Relaxed structures from a DFT study of Al on C's site at the 30° Shockley partial in C (Fd-3m)

They can include metastable forms and reference structures, such as a clean host or a free molecule. Learned potentials proposed many of the starting structures, and made any amorphous part.

The defect in the dipole's cell (AlC575, charge +1), relaxed in r2SCAN:
576
Lattice="13.4648 -12.3769 0.6472 12.7765 12.3769 -0.4994 0 0 10.0687" pbc="T T T"
C 7.853 5.914 -0.178
C 10.813 3.85 -0.057
C 16.622 4.381 -0.072
C 12.256 5.906 -0.055
C 16.611 5.913 -0.083
C 9.324 6.427 -0.111
C 18.055 6.431 -0.123
C 9.336 7.981 -0.099
C 10.817 8.476 -0.051
C 9.402 1.782 -0.023
C 13.778 1.799 0.015
C 10.848 2.309 -0.016
C 15.214 2.319 -0.008
C 15.182 3.859 -0.041
C 12.267 4.365 -0.044
C 13.71 6.419 -0.049
C 13.719 7.959 -0.036
C 15.169 8.469 -0.044
C 10.859 10.01 -0.008
C 15.193 10.009 -0.009
C 12.335 10.541 0.022
C 8.116 -0.291 0.135
C 12.4 -0.261 0.087
C 9.508 0.238 0.078
C 13.834 0.256 0.069
C 8.141 -1.851 0.207
C 18.37 -4.378 0.305
C 6.735 -3.938 0.314
C 6.734 -2.452 0.305
C 19.827 -2.308 0.34
C 5.28 -4.428 0.378
C 19.836 -3.859 0.37
C 3.851 -1.86 0.468
C 21.317 -1.834 0.498
C 21.286 -0.338 0.456
C 3.885 -0.282 0.56
C 2.505 0.25 0.621
C 25.899 -0.265 0.743
C 2.628 1.815 0.742
C 24.48 0.257 0.785
C 4.128 2.315 0.804
C 4.159 3.861 0.864
C 20.267 0.39 1.034
C 21.675 2.439 0.99
C 21.677 3.945 0.995
C 5.641 4.355 0.977
C 7.117 6.439 1.044
C 20.264 1.89 1.069
C 8.606 3.841 1.138
C 18.793 4.4 1.118
C 18.785 5.927 1.114
C 6.025 -0.435 1.202
C 7.182 1.744 1.155
C 8.638 2.294 1.187
C 17.383 2.337 1.206
C 13.004 3.852 1.225
C 17.356 3.873 1.176
C 10.069 4.363 1.178
C 14.45 4.368 1.216
C 10.06 5.911 1.166
C 14.438 5.906 1.205
C 11.525 6.421 1.197
C 15.885 6.421 1.187
C 11.537 7.964 1.213
C 15.889 7.953 1.195
C 13 8.477 1.232
C 14.583 -0.258 1.336
C 18.951 -0.231 1.336
C 11.659 0.252 1.335
C 16.018 0.265 1.31
C 11.594 1.794 1.268
C 15.955 1.808 1.253
C 13.038 2.312 1.26
C 13.035 10.021 1.273
C 14.492 10.536 1.277
C 11.745 -10.537 1.392
C 13.204 -10.025 1.389
C 13.24 -8.48 1.432
C 14.702 -7.974 1.447
C 13.235 -3.856 1.443
C 13.201 -2.316 1.409
C 10.288 -1.813 1.419
C 14.645 -1.8 1.401
C 10.228 -0.271 1.362
C 7.346 0.203 1.352
C 10.354 -7.944 1.471
C 10.355 -6.416 1.481
C 14.712 -6.429 1.466
C 11.803 -5.905 1.462
C 16.175 -5.921 1.497
C 11.789 -4.37 1.453
C 16.165 -4.373 1.487
C 8.886 -3.878 1.498
C 17.628 -3.857 1.525
C 8.861 -2.342 1.466
C 17.599 -2.307 1.479
C 19.066 -1.772 1.512
C 19.113 -6.458 1.619
C 7.455 -5.93 1.563
C 7.449 -4.412 1.559
C 6.008 -1.907 1.551
C 20.583 -4.373 1.684
C 4.556 -3.916 1.658
C 4.572 -2.393 1.672
C 22.061 -3.862 1.792
C 22.094 -2.298 1.833
C 4.737 0.213 1.794
C 23.635 -1.838 1.903
C 1.785 -0.272 1.861
C 0.368 0.259 1.895
C 23.847 -0.332 2.001
Al 22.132 0.265 2.086
C 4.864 1.764 2.059
C 22.375 2.04 2.249
C 6.385 2.246 2.304
C 6.383 3.821 2.286
C 20.957 4.43 2.3
C 7.853 5.915 2.339
C 19.52 2.376 2.374
C 19.518 3.904 2.362
C 7.857 4.352 2.356
C 16.625 4.379 2.444
C 16.613 5.912 2.432
C 9.323 6.43 2.403
C 18.058 6.43 2.391
C 9.335 7.986 2.421
C 18.157 0.292 2.539
C 9.394 1.781 2.497
C 13.781 1.799 2.53
C 18.109 1.833 2.466
C 10.846 2.307 2.502
C 15.217 2.318 2.508
C 10.811 3.849 2.46
C 15.184 3.858 2.474
C 12.267 4.365 2.472
C 12.256 5.906 2.462
C 13.711 6.42 2.467
C 13.72 7.961 2.48
C 10.813 8.48 2.474
C 15.174 8.472 2.472
C 10.852 10.018 2.523
C 15.205 10.014 2.506
C 12.326 10.543 2.549
C 13.912 -10.549 2.631
C 12.407 -0.261 2.602
C 16.747 -0.248 2.587
C 9.469 0.24 2.608
C 13.84 0.256 2.583
C 11.046 -9.967 2.685
C 15.385 -10.036 2.655
C 15.422 -8.493 2.706
C 11.085 -8.445 2.714
C 12.527 -7.948 2.702
C 12.533 -6.415 2.717
C 13.984 -5.909 2.72
C 9.616 -4.383 2.745
C 13.971 -4.369 2.711
C 11.057 -3.861 2.712
C 15.424 -3.857 2.723
C 11.026 -2.323 2.679
C 15.389 -2.316 2.684
C 8.119 -1.833 2.729
C 12.462 -1.804 2.656
C 16.837 -1.793 2.691
C 8.024 -0.3 2.662
C 16.897 -7.991 2.756
C 8.18 -6.431 2.799
C 16.908 -6.44 2.775
C 9.627 -5.913 2.756
C 18.378 -5.931 2.841
C 18.372 -4.371 2.826
C 6.715 -3.896 2.835
C 6.7 -2.352 2.825
C 5.277 -4.42 2.893
C 19.844 -3.846 2.896
C 19.829 -2.282 2.88
C 3.885 -1.859 2.982
C 3.99 -0.302 3.064
C 2.552 0.245 3.122
C 21.333 -1.785 3.153
C 25.876 -0.263 3.29
C 24.451 0.265 3.308
C 2.64 1.81 3.253
C 4.134 2.308 3.316
C 4.162 3.858 3.378
C 21.661 2.451 3.535
C 5.643 4.354 3.493
C 21.307 -0.313 3.635
C 20.243 1.902 3.645
C 21.669 3.951 3.555
C 18.789 4.405 3.641
C 18.783 5.929 3.63
C 7.118 6.44 3.562
C 20.177 0.425 3.68
C 7.16 1.737 3.682
C 8.631 2.288 3.706
C 17.376 2.338 3.731
C 8.603 3.838 3.656
C 13.004 3.852 3.741
C 17.352 3.875 3.696
C 10.068 4.361 3.694
C 14.45 4.368 3.732
C 10.06 5.91 3.681
C 14.438 5.905 3.721
C 11.526 6.42 3.714
C 15.884 6.42 3.703
C 11.538 7.962 3.731
C 15.887 7.951 3.712
C 13.002 8.476 3.748
C 18.89 -0.215 3.83
C 11.663 0.252 3.843
C 16.007 0.265 3.834
C 11.596 1.794 3.782
C 15.95 1.808 3.773
C 13.038 2.312 3.775
C 13.038 10.019 3.787
C 14.496 10.536 3.79
C 11.743 -10.533 3.902
C 13.203 -10.024 3.906
C 13.239 -8.478 3.949
C 13.2 -2.317 3.927
C 10.29 -1.813 3.931
C 14.642 -1.8 3.92
C 10.235 -0.27 3.869
C 14.577 -0.258 3.857
C 7.27 0.202 3.936
C 14.701 -7.972 3.966
C 10.351 -7.941 3.998
C 10.354 -6.415 4.004
C 14.712 -6.428 3.984
C 11.802 -5.905 3.981
C 16.175 -5.92 4.015
C 11.788 -4.37 3.971
C 16.165 -4.373 4.005
C 8.886 -3.879 4.009
C 13.234 -3.857 3.961
C 17.627 -3.854 4.045
C 8.862 -2.342 3.977
C 17.592 -2.305 4.001
C 19.047 -1.758 4.035
C 19.115 -6.457 4.136
C 7.454 -5.93 4.074
C 7.449 -4.412 4.065
C 20.589 -4.371 4.205
C 4.552 -3.92 4.179
C 4.562 -2.4 4.208
C 5.983 -1.904 4.161
C 22.074 -3.877 4.318
C 22.108 -2.332 4.391
C 23.597 -1.818 4.433
C 1.798 -0.273 4.367
C 4.658 0.219 4.377
C 0.38 0.259 4.403
C 5.97 -0.433 4.524
C 23.69 -0.249 4.558
C 4.842 1.774 4.587
C 22.268 0.322 4.683
C 22.359 1.88 4.741
C 6.377 2.257 4.824
C 6.38 3.824 4.804
C 20.953 4.445 4.828
C 19.511 2.394 4.921
C 19.51 3.92 4.889
C 7.856 4.352 4.873
C 7.855 5.913 4.856
C 16.61 5.913 4.949
C 9.327 6.424 4.921
C 18.054 6.432 4.907
C 9.341 7.974 4.939
C 9.402 1.782 5.011
C 13.776 1.799 5.047
C 18.102 1.84 4.993
C 10.849 2.309 5.017
C 15.211 2.32 5.026
C 10.813 3.849 4.976
C 15.181 3.859 4.992
C 12.267 4.365 4.989
C 16.62 4.382 4.961
C 12.256 5.905 4.979
C 13.711 6.419 4.984
C 13.719 7.958 4.997
C 10.817 8.482 4.987
C 15.169 8.469 4.989
C 10.856 10.027 5.035
C 15.193 10.008 5.025
C 13.918 -10.549 5.143
C 12.399 -0.261 5.12
C 16.743 -0.246 5.113
C 9.509 0.238 5.111
C 13.832 0.256 5.101
C 18.159 0.297 5.081
C 12.33 10.544 5.06
C 11.04 -10.012 5.197
C 15.389 -10.037 5.169
C 11.067 -8.469 5.232
C 15.425 -8.493 5.221
C 12.52 -7.963 5.22
C 12.527 -6.423 5.234
C 13.982 -5.913 5.238
C 13.969 -4.372 5.229
C 11.055 -3.86 5.23
C 15.422 -3.859 5.241
C 11.023 -2.322 5.197
C 15.386 -2.316 5.203
C 8.142 -1.851 5.241
C 12.458 -1.803 5.174
C 16.832 -1.791 5.212
C 8.116 -0.291 5.168
C 16.899 -7.992 5.271
C 8.176 -6.418 5.324
C 16.909 -6.439 5.291
C 9.625 -5.908 5.276
C 9.614 -4.379 5.263
C 18.376 -4.366 5.343
C 6.734 -3.938 5.348
C 6.734 -2.452 5.338
C 18.38 -5.93 5.358
C 5.279 -4.428 5.408
C 19.85 -3.836 5.413
C 19.847 -2.259 5.401
C 3.851 -1.86 5.501
C 21.382 -1.779 5.649
C 3.886 -0.282 5.593
C 2.506 0.25 5.656
C 25.882 -0.264 5.79
C 24.465 0.269 5.825
C 2.629 1.814 5.775
C 4.129 2.315 5.838
C 21.532 -0.211 5.943
C 4.16 3.861 5.898
C 21.668 2.405 6.042
C 5.642 4.355 6.011
C 21.681 3.928 6.054
C 18.778 5.942 6.149
C 7.119 6.438 6.077
C 6.026 -0.435 6.235
C 7.182 1.744 6.189
C 20.227 1.923 6.166
C 8.639 2.293 6.221
C 17.366 2.346 6.25
C 8.607 3.839 6.172
C 17.346 3.884 6.213
C 10.071 4.361 6.211
C 18.78 4.427 6.157
C 10.063 5.906 6.199
C 14.437 5.906 6.239
C 11.527 6.42 6.23
C 15.884 6.422 6.22
C 11.539 7.964 6.247
C 15.888 7.954 6.228
C 11.594 1.794 6.302
C 15.943 1.812 6.291
C 13.037 2.312 6.294
C 13.003 3.852 6.259
C 14.449 4.369 6.25
C 13.001 8.476 6.265
C 13.036 10.019 6.306
C 14.493 10.535 6.31
C 11.754 -10.538 6.42
C 13.209 -10.026 6.421
C 13.198 -2.317 6.445
C 14.639 -1.801 6.437
C 10.228 -0.27 6.396
C 14.571 -0.257 6.374
C 18.887 -0.21 6.359
C 7.346 0.203 6.386
C 11.659 0.252 6.369
C 15.996 0.267 6.352
C 13.24 -8.482 6.465
C 10.352 -7.95 6.511
C 14.702 -7.974 6.482
C 10.354 -6.419 6.519
C 14.711 -6.43 6.501
C 11.801 -5.908 6.498
C 16.175 -5.921 6.532
C 11.788 -4.371 6.488
C 16.165 -4.373 6.522
C 8.885 -3.876 6.533
C 13.233 -3.858 6.478
C 8.861 -2.341 6.501
C 17.593 -2.305 6.516
C 10.288 -1.813 6.454
C 19.051 -1.755 6.548
C 20.215 0.44 6.499
C 7.452 -5.922 6.602
C 7.448 -4.407 6.595
C 17.627 -3.853 6.561
C 6.008 -1.907 6.585
C 19.116 -6.457 6.653
C 20.593 -4.373 6.717
C 4.556 -3.915 6.691
C 4.572 -2.393 6.705
C 22.079 -3.881 6.827
C 4.738 0.213 6.827
C 22.114 -2.336 6.885
C 23.617 -1.826 6.947
C 1.786 -0.273 6.894
C 0.369 0.257 6.928
C 23.751 -0.258 7.065
C 22.375 0.279 7.131
C 4.864 1.764 7.093
C 22.395 1.864 7.237
C 6.385 2.245 7.338
C 6.383 3.819 7.32
C 20.959 4.435 7.333
C 19.504 2.459 7.406
C 19.501 3.947 7.396
C 7.857 4.349 7.39
C 7.855 5.91 7.372
C 9.328 6.421 7.437
C 18.053 6.439 7.427
C 9.394 1.781 7.531
C 18.095 1.852 7.502
C 10.846 2.307 7.537
C 15.211 2.321 7.545
C 10.812 3.849 7.495
C 15.181 3.86 7.511
C 12.267 4.364 7.507
C 16.619 4.385 7.48
C 12.257 5.905 7.496
C 16.609 5.917 7.468
C 13.712 6.419 7.501
C 9.341 7.967 7.451
C 13.721 7.96 7.514
C 10.816 8.478 7.504
C 15.175 8.472 7.506
C 15.206 10.013 7.539
C 12.405 -0.26 7.639
C 16.727 -0.244 7.63
C 9.469 0.24 7.642
C 13.836 0.257 7.62
C 18.12 0.286 7.575
C 13.777 1.8 7.566
C 10.855 10.022 7.552
C 12.329 10.541 7.581
C 13.915 -10.55 7.664
C 11.053 -10.01 7.708
C 15.387 -10.037 7.689
C 11.073 -8.469 7.746
C 15.423 -8.493 7.74
C 12.522 -7.963 7.735
C 13.969 -4.372 7.746
C 11.057 -3.861 7.747
C 11.025 -2.322 7.714
C 15.386 -2.317 7.719
C 12.461 -1.803 7.692
C 16.83 -1.792 7.726
C 8.025 -0.299 7.696
C 16.898 -7.991 7.789
C 8.182 -6.426 7.834
C 12.528 -6.423 7.751
C 16.909 -6.44 7.808
C 9.628 -5.911 7.79
C 13.982 -5.913 7.754
C 9.617 -4.381 7.779
C 15.422 -3.859 7.758
C 8.118 -1.832 7.763
C 18.38 -5.931 7.874
C 5.275 -4.415 7.929
C 18.377 -4.368 7.857
C 6.714 -3.891 7.87
C 19.853 -3.843 7.923
C 6.7 -2.349 7.86
C 19.855 -2.273 7.901
C 3.886 -1.86 8.016
C 21.398 -1.796 8.118
C 3.992 -0.302 8.097
C 2.554 0.244 8.154
C 20.276 0.432 8.197
C 25.879 -0.266 8.317
C 21.599 -0.231 8.306
C 24.464 0.263 8.349
C 2.64 1.809 8.287
C 4.134 2.307 8.35
C 4.162 3.857 8.412
C 21.683 2.403 8.529
C 5.643 4.352 8.527
C 20.261 1.909 8.573
C 21.688 3.926 8.559
C 7.117 6.435 8.592
C 7.16 1.737 8.716
C 8.631 2.288 8.741
C 8.602 3.837 8.691
C 17.35 3.882 8.731
C 10.068 4.36 8.73
C 18.784 4.422 8.674
C 10.06 5.908 8.717
C 18.78 5.939 8.668
C 11.526 6.418 8.747
C 15.883 6.421 8.739
C 15.886 7.952 8.748
C 18.97 -0.211 8.796
C 11.595 1.795 8.818
C 15.948 1.811 8.81
C 13.037 2.312 8.811
C 17.374 2.344 8.762
C 13.003 3.853 8.777
C 14.449 4.369 8.768
C 14.437 5.906 8.757
C 11.539 7.959 8.762
C 13.003 8.475 8.781
C 13.04 10.017 8.82
C 14.498 10.535 8.823
C 11.753 -10.542 8.939
C 13.208 -10.026 8.94
C 10.235 -0.269 8.904
C 14.576 -0.257 8.897
C 11.662 0.252 8.879
C 16.005 0.266 8.871
C 13.239 -8.482 8.983
C 10.355 -7.95 9.024
C 14.702 -7.974 8.999
C 10.356 -6.419 9.035
C 14.711 -6.43 9.018
C 11.802 -5.908 9.014
C 16.175 -5.921 9.048
C 11.788 -4.371 9.005
C 16.166 -4.372 9.037
C 8.886 -3.877 9.043
C 13.234 -3.857 8.995
C 8.862 -2.341 9.012
C 13.2 -2.317 8.963
C 17.601 -2.301 9.024
C 10.29 -1.813 8.966
C 14.642 -1.801 8.956
C 19.069 -1.759 9.046
C 7.27 0.202 8.971
C 7.454 -5.924 9.106
C 7.449 -4.409 9.099
C 17.63 -3.854 9.075
C 19.114 -6.46 9.169
C 20.588 -4.381 9.231
C 4.552 -3.919 9.216
C 4.562 -2.399 9.243
C 5.982 -1.904 9.196
C 22.074 -3.889 9.335
C 22.1 -2.357 9.373
C 1.802 -0.273 9.398
C 4.658 0.219 9.411
C 0.387 0.257 9.431
C 23.603 -1.832 9.465
C 5.97 -0.433 9.56
C 23.714 -0.266 9.583
C 22.296 0.286 9.606
C 4.842 1.773 9.622
C 22.369 1.862 9.75
C 6.38 3.824 9.839
C 20.959 4.44 9.839
C 6.377 2.257 9.858
C 19.536 2.375 9.895
C 19.522 3.909 9.9
C 7.856 4.352 9.908
C 18.124 1.836 10.009
C 16.774 -0.248 10.136
C 18.218 0.301 10.068
C 13.918 -10.55 10.178
C 11.044 -10.019 10.226
C 15.389 -10.037 10.204
C 11.023 -2.322 10.231
C 15.393 -2.314 10.235
C 12.459 -1.803 10.209
C 16.847 -1.79 10.239
C 11.068 -8.472 10.263
C 15.424 -8.494 10.256
C 12.521 -7.964 10.252
C 16.898 -7.994 10.305
C 8.179 -6.421 10.345
C 12.528 -6.423 10.268
C 16.908 -6.443 10.325
C 9.627 -5.909 10.305
C 13.983 -5.913 10.271
C 9.615 -4.379 10.295
C 13.971 -4.371 10.263
C 11.055 -3.86 10.264
C 15.426 -3.858 10.274
C 18.376 -5.935 10.391
